Simulation summary

We ran optB88-vdW on La4PTe3 [Pm-3m] (remark: doubtful) and found that its E<sub>mix</sub> (ref. LaTe and LaP, both Fm-3m) is 47.42 meV per atom.